DFT results

compound, space group, system, method, remark, result, experimental value
ordered Ge0.1Si0.9, "I-4, #82", -, SevenNet-0 (machine-learned potential), -, arithmetic mean of the Voigt and Reuss shear moduli 46.05 GPa; polycrystalline Young's modulus (Hill) 117.9 GPa; elastic modulus C11 144.4 GPa; elastic modulus C12 59.21 GPa; elastic modulus C13 63.77 GPa; elastic modulus C33 139.5 GPa, -
thallium monoiodide (TlI), "Fm-3m, #225", -, r2SCAN+rVV10, -, arithmetic mean of the Voigt and Reuss shear moduli 6.67 GPa; polycrystalline Young's modulus (Hill) 17.84 GPa; ΔE (vs. Cmcm phase) 17.10 meV atom⁻¹; ν (Hill average) 0.337, -
hcp aluminium, "P63/mmc, #194", hcp (A3) input geometry, PET-MAD-S 1.6 (machine-learned potential), -, arithmetic mean of the Voigt and Reuss shear moduli 30.12 GPa; polycrystalline Young's modulus (Hill) 80.92 GPa; elastic modulus C11 148.2 GPa; elastic modulus C12 75.10 GPa; elastic modulus C13 43.36 GPa; elastic modulus C33 155.7 GPa, "Al (fcc, Fm-3m): shear modulus 27 GPa, Young's modulus 72 GPa (293 K)"
TaTiRu3Co3, P4mm, -, PET-OMat-S (machine-learned potential), -, arithmetic mean of the Voigt and Reuss shear moduli 93.23 GPa; polycrystalline Young's modulus (Hill) 245.3 GPa; elastic modulus C11 291.6 GPa; elastic modulus C12 169.6 GPa; elastic modulus C13 193.3 GPa; elastic modulus C33 304.0 GPa, -
InLiO, P4/mmm, -, MACE-MPA-0 (machine-learned potential), -, arithmetic mean of the Voigt and Reuss shear moduli 31.23 GPa; polycrystalline Young's modulus (Hill) 81.81 GPa; elastic modulus C11 130.5 GPa; elastic modulus C12 13.93 GPa; elastic modulus C13 28.60 GPa; elastic modulus C33 292.2 GPa, -
Ir6MoNb, "P-6m2, #187", -, SevenNet-0 (machine-learned potential), -, arithmetic mean of the Voigt and Reuss shear moduli 74.43 GPa; polycrystalline Young's modulus (Hill) 206.6 GPa; elastic modulus C11 407.4 GPa; elastic modulus C12 264.7 GPa; elastic modulus C13 247.9 GPa; elastic modulus C33 423.4 GPa, -
HgNaP, "P63mc, #186", -, r²SCAN, -, arithmetic mean of the Voigt and Reuss shear moduli 14.13 GPa; polycrystalline Young's modulus (Hill) 37.09 GPa; elastic modulus C11 96.91 GPa; elastic modulus C12 43.54 GPa; elastic modulus C13 6.21 GPa; elastic modulus C33 38.35 GPa, -
Ca2ZnGe3H2, Pm, -, PET-OMat-S (machine-learned potential), -, arithmetic mean of the Voigt and Reuss shear moduli 26.19 GPa; polycrystalline Young's modulus (Hill) 66.09 GPa; ν (Hill average) 0.262; vL (polycrystal) 4.367 km s⁻¹; transverse wave speed cT in a polycrystalline solid 2.481 km s⁻¹; Debye temperature (elastic) 314.3 K, -
wurtzite AlAs, P63mc, -, GGA-PBE, -, arithmetic mean of the Voigt and Reuss shear moduli 38.57 GPa; polycrystalline Young's modulus (Hill) 97.16 GPa; elastic modulus C11 124.2 GPa; elastic modulus C12 45.18 GPa; elastic modulus C13 31.55 GPa, "AlAs (F-43m): shear modulus 42.4 GPa, Young's modulus 116 GPa"
Sr3In3Si2TaO14, P321, -, r²SCAN, doubtful: the cell is unstable against strain in DFT, arithmetic mean of the Voigt and Reuss shear moduli 16.55 GPa; polycrystalline Young's modulus (Hill) 46.96 GPa; elastic modulus C11 122.3 GPa; elastic modulus C12 88.31 GPa; elastic modulus C13 65.11 GPa; elastic modulus C33 189.8 GPa, -
zinc-blende tin monocarbide, -, -, PBEsol+D3, -, arithmetic mean of the Voigt and Reuss shear moduli 89.75 GPa; polycrystalline Young's modulus (Hill) 222.0 GPa; elastic modulus C11 216.9 GPa; elastic modulus C12 102.4 GPa; elastic modulus C44 121.3 GPa, -
GaAl2B3P6, P3m1, -, GGA-PBEsol, -, arithmetic mean of the Voigt and Reuss shear moduli 71.97 GPa; polycrystalline Young's modulus (Hill) 177.2 GPa; elastic modulus C11 206.2 GPa; elastic modulus C12 49.65 GPa; elastic modulus C13 46.26 GPa, -
CdAg2Ni2Ge, "P-6m2, #187", -, PET-OMat-S (machine-learned potential), -, arithmetic mean of the Voigt and Reuss shear moduli 31.16 GPa; polycrystalline Young's modulus (Hill) 85.55 GPa; elastic modulus C11 170.3 GPa; elastic modulus C12 100.5 GPa; elastic modulus C13 75.57 GPa; elastic modulus C33 168.7 GPa, -
Be5CoO6, Cm, -, MACE-MPA-0 (machine-learned potential), not the ground state, arithmetic mean of the Voigt and Reuss shear moduli 83.74 GPa; polycrystalline Young's modulus (Hill) 214.9 GPa, -
PbTiSrBaO6, "F-43m, #216", -, MACE-MPA-0 (machine-learned potential), -, arithmetic mean of the Voigt and Reuss shear moduli 66.51 GPa; polycrystalline Young's modulus (Hill) 171.3 GPa; elastic modulus C11 239.8 GPa; elastic modulus C12 82.22 GPa; elastic modulus C44 59.37 GPa, -
indium monophosphide (InP), "P63mc, #186", with the lattice vectors of InAs, AM05, -, arithmetic mean of the Voigt and Reuss shear moduli 29.40 GPa; polycrystalline Young's modulus (Hill) 69.11 GPa; elastic modulus C11 78.88 GPa; elastic modulus C12 18.26 GPa; elastic modulus C13 9.57 GPa; elastic modulus C33 86.81 GPa, "unstrained InP (F-43m): shear modulus 33 GPa, Young's modulus 89 GPa"
Nb2Cr2C3Si, "P3m1, #156", -, PET-OMat-S (machine-learned potential), -, arithmetic mean of the Voigt and Reuss shear moduli 111.3 GPa; polycrystalline Young's modulus (Hill) 283.7 GPa; elastic modulus C11 338.6 GPa; elastic modulus C12 127.2 GPa; elastic modulus C13 156.4 GPa; elastic modulus C33 328.2 GPa, -
RhAl3, P-6m2, -, PET-OMat-S (machine-learned potential), -, arithmetic mean of the Voigt and Reuss shear moduli 17.50 GPa; polycrystalline Young's modulus (Hill) 49.68 GPa; elastic modulus C11 152.2 GPa; elastic modulus C12 83.93 GPa; elastic modulus C13 61.98 GPa; elastic modulus C33 210.9 GPa, -
W2Nb2CN, "P4mm, #99", -, PET-OMat-S (machine-learned potential), -, arithmetic mean of the Voigt and Reuss shear moduli 140.1 GPa; polycrystalline Young's modulus (Hill) 360.6 GPa; elastic modulus C11 415.6 GPa; elastic modulus C12 198.3 GPa; elastic modulus C13 193.3 GPa; elastic modulus C33 552.9 GPa, -
Co2Mn6CN, "P4/mmm, #123", -, PET-OMat-S (machine-learned potential), -, arithmetic mean of the Voigt and Reuss shear moduli 57.98 GPa; polycrystalline Young's modulus (Hill) 148.2 GPa; elastic modulus C11 221.9 GPa; elastic modulus C12 51.48 GPa; elastic modulus C13 55.71 GPa; elastic modulus C33 233.9 GPa, -
SrVBi2, I4/mmm, -, SevenNet-0 (machine-learned potential), -, arithmetic mean of the Voigt and Reuss shear moduli 15.85 GPa; polycrystalline Young's modulus (Hill) 42.21 GPa; elastic modulus C11 61.83 GPa; elastic modulus C12 38.60 GPa; elastic modulus C13 28.85 GPa; elastic modulus C33 60.38 GPa, -
InAlP2, P3m1, -, PBEsol+D3(BJ), -, arithmetic mean of the Voigt and Reuss shear moduli 36.61 GPa; polycrystalline Young's modulus (Hill) 95.04 GPa; elastic modulus C11 130.6 GPa; elastic modulus C12 57.04 GPa; elastic modulus C13 43.07 GPa, -
TaSi5C6, "P3m1, #156", -, PET-OMAD-S (machine-learned potential), -, arithmetic mean of the Voigt and Reuss shear moduli 98.46 GPa; polycrystalline Young's modulus (Hill) 255.2 GPa; elastic modulus C11 412.4 GPa; elastic modulus C12 94.40 GPa; elastic modulus C13 104.5 GPa; elastic modulus C33 448.6 GPa, -
indium(II) sulfide (InS), "Fm-3m, #225", -, PET-MAD-S 1.6 (machine-learned potential), -, arithmetic mean of the Voigt and Reuss shear moduli 24.39 GPa; polycrystalline Young's modulus (Hill) 63.60 GPa; elastic modulus C11 97.33 GPa; elastic modulus C12 32.31 GPa; elastic modulus C44 20.10 GPa, -
AuYSe2, P3m1, -, SevenNet-0 (machine-learned potential), doubtful: it relaxed to a cell whose proportions differ from the given one's by over 8%, arithmetic mean of the Voigt and Reuss shear moduli 7.64 GPa; polycrystalline Young's modulus (Hill) 20.67 GPa; elastic modulus C11 58.13 GPa; elastic modulus C12 34.62 GPa; elastic modulus C13 8.18 GPa; elastic modulus C33 24.71 GPa, -
L12 Pt3Fe, Pm-3m, -, EAM (force field), not the ground state, arithmetic mean of the Voigt and Reuss shear moduli 78.42 GPa; polycrystalline Young's modulus (Hill) 214.8 GPa; elastic modulus C11 346.4 GPa; elastic modulus C12 239.4 GPa; elastic modulus C44 101.3 GPa, -
2H-gallium(III) antimonide, -, -, RPBE, doubtful, arithmetic mean of the Voigt and Reuss shear moduli 26.43 GPa; polycrystalline Young's modulus (Hill) 65.60 GPa; elastic modulus C11 78.78 GPa; elastic modulus C12 29.64 GPa; elastic modulus C13 16.80 GPa; elastic modulus C33 96.09 GPa, "GaSb (zincblende, F-43m): shear modulus 35.4 GPa (isotropic polycrystal average), Young's modulus 88 GPa (isotropic polycrystal average)"
rhombohedral Bi, R-3m, -, LDA, -, arithmetic mean of the Voigt and Reuss shear moduli 15.79 GPa; polycrystalline Young's modulus (Hill) 42.19 GPa; elastic modulus C11 85.21 GPa; elastic modulus C12 33.22 GPa; elastic modulus C13 29.41 GPa; elastic modulus C33 47.88 GPa, "shear modulus 11.8 GPa (291 K), Young's modulus 32 GPa (rhombohedral), C11 63.5 GPa (trigonal, single crystal, 293 K, ultrasonic), C12 24.9 GPa (trigonal, single crystal, 298 K, adiabatic), C13 24.5 GPa (single crystal, 301 K, adiabatic), C33 37 GPa (trigonal, single crystal, 298 K)"
Nowotny–Juza lithium zinc arsenide, -, -, CHGNet 0.3.0 (machine-learned potential), -, arithmetic mean of the Voigt and Reuss shear moduli 6.19 GPa; polycrystalline Young's modulus (Hill) 17.72 GPa; elastic modulus C11 62.29 GPa; elastic modulus C12 34.38 GPa; elastic modulus C44 3.33 GPa; ν (Hill average) 0.432, -
PbCdS2, P4/mmm, on the lattice of SnCdS2, MACE-MPA-0 (machine-learned potential), -, arithmetic mean of the Voigt and Reuss shear moduli 28.90 GPa; polycrystalline Young's modulus (Hill) 76.09 GPa; elastic modulus C11 106.7 GPa; elastic modulus C12 67.16 GPa; elastic modulus C13 35.66 GPa; elastic modulus C33 132.1 GPa, -
Li2SnF6, P-31m, -, GGA-PBE, -, arithmetic mean of the Voigt and Reuss shear moduli 32.97 GPa; polycrystalline Young's modulus (Hill) 82.36 GPa; elastic modulus C11 91.25 GPa; elastic modulus C12 28.02 GPa; elastic modulus C13 37.25 GPa, -
niobium(IV) oxide (NbO2), "Pa-3, #205", -, MACE-MPA-0 (machine-learned potential), -, arithmetic mean of the Voigt and Reuss shear moduli 59.55 GPa; polycrystalline Young's modulus (Hill) 165.5 GPa; elastic modulus C11 346.7 GPa; elastic modulus C12 202.3 GPa; elastic modulus C44 52.33 GPa; ν (Hill average) 0.390, "NbO2 (tetragonal, I41/a): shear modulus 97.7 GPa (298 K, Hill average from single-crystal constants, ultrasonic pulse), Poisson's ratio 0.319 (296 K, Hill average from single-crystal constants, ultrasonic pulse)"